DFT results

NaScS2 [R-3m], -1.5% uniaxial strain along [11-20]
functional: PBEsol
elastic strain energy: 1.579 meV atom⁻¹
uniaxial stress σ (positive in tension): -1.617 GPa

triiron boride [Pnma, orthorhombic], +0.5% uniaxial strain parallel to [001]
functional: MACE-MPA-0 (machine-learned potential)
elastic strain energy: 0.164 meV atom⁻¹
uniaxial stress σ (positive in tension): 1.096 GPa

defect chalcopyrite mercury gallium selenide, +1% uniaxial strain parallel to [001]
functional: PET-OMat-S (machine-learned potential)
elastic strain energy: 0.245 meV atom⁻¹
uniaxial stress σ (positive in tension): 0.292 GPa

bismuth sulfide [P31c, trigonal], (0001)-plane biaxial strain: -0.8%
functional: PET-OMAD-S (machine-learned potential)
elastic strain energy: 0.625 meV atom⁻¹
mean biaxial stress (tension positive): -0.511 GPa

tin ditelluride [Pa-3, cubic], under biaxial strain of +3% in the (111) plane, other dimensions fixed
functional: PBEsol
elastic strain energy: 12.07 meV atom⁻¹
mean biaxial stress (tension positive): 1.824 GPa

KBe₂F₅ [C2, monoclinic], +1% uniaxial strain parallel to [001]
functional: PBEsol
elastic strain energy: -0.028 meV atom⁻¹
uniaxial stress σ (positive in tension): 0.197 GPa

Sn₄Ta₄TeSe₃ [I4mm, tetragonal], under biaxial strain of +2% in the (001) plane, other dimensions fixed
functional: HSE06+D3(BJ)
remark: doubtful
elastic strain energy: 9.265 meV atom⁻¹

tetragonal YNbO4 [I41/a], +2% biaxial strain in the (001) plane
functional: r2SCAN
remark: doubtful: two programs disagree under PBEsol
elastic strain energy: 9.504 meV atom⁻¹

Ge₃Bi₂Te₆ [R-3m, rhombohedral], [1-100], [0001] shear strain component = +1.8%
functional: r2SCAN+rVV10
elastic strain energy: 0.655 meV atom⁻¹
τ_shear: 0.355 GPa

Cs2Rh2NiS4 [Cmme], -2.4% biaxial strain in the (001) plane, other dimensions held
functional: r2SCAN
elastic strain energy: 7.942 meV atom⁻¹
mean biaxial stress (tension positive): -2.061 GPa

FeSn2 [I4/mcm], -2.4% biaxial strain in the (001) plane, other dimensions held
functional: r2SCAN+rVV10
remark: doubtful
elastic strain energy: 14.98 meV atom⁻¹
mean biaxial stress (tension positive): -5.653 GPa

K2SiAsP [Ima2], -2.4% uniaxial strain along [001]
functional: MACE-MPA-0 (machine-learned potential)
elastic strain energy: 1.686 meV atom⁻¹
uniaxial stress σ (positive in tension): -0.783 GPa

C16H24Cl2N2O4 [P-1], -2% biaxial strain in the (001) plane
functional: r2SCAN+D3(BJ)-ATM
elastic strain energy: 0.582 meV atom⁻¹
mean biaxial stress (tension positive): -0.585 GPa

copper(II) chloride, ultrathin sheet, uniaxially strained in-plane by -1.2%, normal to a shortest lattice vector
functional: r2SCAN
elastic strain energy: 0.449 meV atom⁻¹
σ2D (uniaxial, tensile positive): -0.142 N/m

hexagonal perovskite barium nickelate, (11-20)-plane biaxial strain: +2%
functional: vdW-DF3-opt2
elastic strain energy: 6.573 meV atom⁻¹
mean biaxial stress (tension positive): 4.021 GPa

Mg₂Ni₃Si [R-3m, rhombohedral], -1% uniaxial strain parallel to [0001]
functional: PET-MAD-S 1.6 (machine-learned potential)
elastic strain energy: 1.043 meV atom⁻¹
uniaxial stress σ (positive in tension): -2.525 GPa